Calculated properties

1. pair of neutral Rh and Tl atoms in vacuum, lowest-energy state found, separate α and β spatial orbitals: scalar-relativistic CCSD(T) (remark: unlike r2SCAN's) number of excess majority-spin electrons at a distance of 1 Å 0.00, number of excess majority-spin electrons at a distance of 1.2 Å 0.00
2. gas-phase reaction Ga(NMe2)3 + NH3 → Ga(NH2)(NMe2)2 + HNMe2: ωB97M(2)//PBE0-D3(BJ) (remark: not checked against measurements) reaction enthalpy ΔHr at T = 298 K -0.1 kJ/mol
3. clean β-Si3N4(0001) surface, N atom (in C9H24HfN3; bonded to 2 C and Hf, and to Si of the surface; N-C 1.45 to 1.49 Å, N-Hf 2.28 Å, N-surface Si 1.81 Å) of the adsorbed product of the step Hf(NEtMe)4 → Hf(NEtMe)3* + NEtMe*, at a coverage of 0.67/nm²: r2SCAN ΔSCF on r2SCAN+rVV10 geometries (remark: not checked against measurements; the surface is metastable, as it has a lower form; the product may have lower forms) binding-energy offset of the N 1s photoemission line from that of N bonded to one Hf and 2 C in Hf(NMeEt)4 gas 2.77 eV, N 1s core-level shift in the initial-state approximation, referenced to N bonded to 2 C and one Hf in the free Hf(NEtMe)4 molecule 3.75 eV, N 1s core-level shift (final-state part only) vs. N bonded to 2 C and Hf in gas-phase tetrakis(ethylmethylamino)hafnium -0.98 eV
4. surface reaction Ti(NH)F3(ads) → Ti(HF)NF2(ads) on TiN(100) with N/Ti termination: harmonic transition-state theory on RPBE//rev-vdW-DF2 log₁₀ of the forward rate constant kf (s⁻¹) at 200 °C -9.2, log₁₀ of the forward rate constant kf (s⁻¹) at 300 °C -5.2, log₁₀ of the forward rate constant kf (s⁻¹) at 400 °C -2.4
5. gas-phase dissociative electron attachment e⁻ + SbMe2(iPr) → SbMe2⁻ + iPr: ωB97M-V//ωB97X-D3(BJ) (remark: not checked against measurements) thermochemical reaction threshold ΔE(0 K) 1.39 eV
6. Mo(110)-(2×1) with 0.5 ML of O in threefold hollow sites, C atom (bonded to 2 C and O) of intact adsorbed hexafluoroacetylacetone (enol), at a coverage of 0.89/nm²: PBEsol ΔSCF on r2SCAN+rVV10 geometries (remark: its lab check passed, but had no case like this; at best metastable, as a reacted form is lower) C 1s core-electron binding energy (CEBE) from EF on a scale anchored to one measured line 285.95 eV
7. gaseous C2HCl3, name: trichloroethylene: binary-encounter-Bethe (BEB) theory on Hartree-Fock orbitals with an ωB97M-V threshold (remark: not checked against measurements) k_ion (Maxwellian electrons, kBT = 2 eV) 2.6e-16 m³/s, k_ion (Maxwellian electrons, kBT = 3 eV) 2.2e-15 m³/s, k_ion (Maxwellian electrons, kBT = 5 eV) 1.5e-14 m³/s, k_ion (Maxwellian electrons, kBT = 10 eV) 8.4e-14 m³/s
8. the reaction Ru(C2H5)Cl(CO)3* → Ru(C2H4)Cl(CO)3* + H* on Ru(0001): harmonic transition-state theory on optB88-vdW//rev-vdW-DF2 (remark: the same calculation in rev-vdW-DF2 missed its lab check on barriers; a ligand is bound by another atom than usual; further bonds break past the saddle) log₁₀ of the forward rate constant kf (s⁻¹) at 200 °C 1.7, log₁₀ of the forward rate constant kf (s⁻¹) at 300 °C 3.6, log₁₀ of the forward rate constant kf (s⁻¹) at 400 °C 5.0, log10 of the reverse rate constant in s⁻¹ at 300 °C, per site at unit coverages -0.9
9. Ge–H bond cleavage in GeF3-H by HF in aqueous solution, 3 extra explicit H2O, [etchant] = 1 M, associative pathway: DLPNO-CCSD(T)/CBS//B3LYP-D4 plus ωB97M-V/SMD solvation (remark: this method missed its lab check; no saddle was found, so a constrained structure stands in for it) ΔG_TS1 relative to the sum of the isolated reactants (Ge–O bond making, T = 25 °C) 34.6 kJ/mol
10. O2Zr [P42/nmc, tetragonal], Mo atom occupying a Zr lattice site: DD-RSH-CAM highest stable charge q 2 e, lowest value of q among the stable charge states -2 e
11. the reactant complex of the gas-phase ligand exchange Si(CH3)3(N(CH3)2) + BH3 → SiH(CH3)3 + BH2N(CH3)2, singlet: r2SCAN-D4//ωB97X-D3(BJ) (remark: not checked against measurements) relative enthalpy at 298 K (vs. separated reactants) -144.9 kJ/mol
12. antipolar Pbca-HfO2 with 6.25% of the host cations replaced by strontium and 3.12% of the oxygen sites left vacant to compensate, zero stress, one Hf30Sr2O62 special quasirandom structure (SQS): LDA (remark: not checked against measurements) energy difference from the polar Pca2_1 phase, E − E(Pca2_1) -24.3 meV per formula unit